ordered Ga$_{0.5}$Al$_{0.5}$Bi (#115), +2% uniaxial strain along [001] / r²SCAN / lowest optical phonon at the zone centre (negative if imaginary) 41.19 cm⁻¹
BN (P-6m2), +3% biaxial strain in the (0001) plane, other dimensions held / DFT-LDA / lowest optical phonon at the zone centre (negative if imaginary) 45.51 cm⁻¹
ScTiN$_{2}$ (#123), at 10 GPa / r²SCAN / lowest optical phonon at the zone centre (negative if imaginary) 293.2 cm⁻¹
Ba$_{2}$CaHf$_{3}$O$_{9}$ (#164) / SevenNet-0 (machine-learned potential) / lowest optical phonon at the zone centre (negative if imaginary) -130.1 cm⁻¹
Co$_{3}$Pd$_{2}$Ni$_{3}$ (#6) / MACE-MPA-0 (machine-learned potential) / lowest optical phonon at the zone centre (negative if imaginary) 78.84 cm⁻¹
cubic BaF2 (Fm-3m) / GGA-PBE / lowest optical phonon at the zone centre (negative if imaginary) 166.9 cm⁻¹
CuPt-ordered GaP$_{0.5}$As$_{0.5}$, +0.75% biaxial strain in the (0001) plane / PET-MAD-S 1.6 (machine-learned potential) / lowest optical phonon at the zone centre (negative if imaginary) 70.92 cm⁻¹
ordered Ta$_{0.5}$Nb$_{0.5}$P (#44) / PET-MAD-S 1.6+D3(BJ) (machine-learned potential) / lowest optical phonon at the zone centre (negative if imaginary) 151.8 cm⁻¹